Computed values

DFT (PBEsol) run on VTi3CN3(11-20) surface (R3m), 5.9 Å film finished: density of states within about 0.2 eV of the Fermi level = 0.545 states/eV per atom
r2SCAN meta-GGA run on TiVN (P4/nmm), (100) surface, 6.0 Å film finished: density of states within about 0.2 eV of the Fermi level = 0.709 states/eV per atom
HSE06 hybrid DFT run on La6CSb2, film with its surfaces parallel to the (111) planes, about 12 Å thick (on the ordered crystal's own axes), with Y for the outermost La finished: density of states within about 0.2 eV of the Fermi level = 0.737 states/eV per atom
HSE12s run on Zn4Ag(001) surface (C2/m), 11.0 Å film finished: density of states within about 0.2 eV of the Fermi level = 0.214 states/eV per atom
DFT (PBEsol) run on ZnMg2Si(010) surface (Amm2), 5.8 Å film finished: density of states within about 0.2 eV of the Fermi level = 0.452 states/eV per atom
DFT (PBEsol) run on Al4PtCo2Ru, film with its surfaces parallel to the (11-20) planes, about 8 Å thick ({110} on the underlying cubic axes), with Ge for the outermost Al finished: density of states within about 0.2 eV of the Fermi level = 0.552 states/eV per atom
DFT-LDA run on SnZnCo, film with its surfaces parallel to the (100) planes, about 10 Å thick (on the ordered crystal's own axes), with Mn for the outermost Co finished: density of states within about 0.2 eV of the Fermi level = 0.656 states/eV per atom, spin polarisation near the Fermi level = -7.30 %, largest spin moment on one atom = 2.988 μB
r2SCAN meta-GGA run on ZrPtPd2 (Cmcm), (001) surface, 6.9 Å film finished: density of states within about 0.2 eV of the Fermi level = 0.379 states/eV per atom
r2SCAN meta-GGA run on PdScSi, film with its surfaces parallel to the (11-20) planes, about 11 Å thick (on the ordered crystal's own axes), with Ag for the outermost Pd finished: density of states within about 0.2 eV of the Fermi level = 0.537 states/eV per atom
DFT-LDA run on Pd2Au3Sn2 (C2/m) finished: density of states within about 0.2 eV of the Fermi level = 0.280 states/eV per atom
HSEsol run on MoV2O6(001) surface (P4_2/mnm), 8.2 Å film finished: density of states within about 0.2 eV of the Fermi level = 0.356 states/eV per atom
DFT (PBEsol) run on NbYSi (I4/mmm) finished: density of states within about 0.2 eV of the Fermi level = 1.125 states/eV per atom, elastic constant C11 = 137.2 GPa, elastic constant C12 = 141.7 GPa, elastic constant C13 = 59.40 GPa, elastic constant C33 = 197.4 GPa, elastic constant C44 = 67.58 GPa